DFT results

| Formula | Symmetry | Theory | Longitudinal sound velocity v_l (polycrystalline) [km s⁻¹] | Shear sound speed (polycrystalline) [km s⁻¹] | θ_D^el [K] |
|---|---|---|---|---|---|
| YLuCo4Ge4 | Cmmm | hybrid DFT (HSE06) | 5.647 | 3.348 | 445.7 |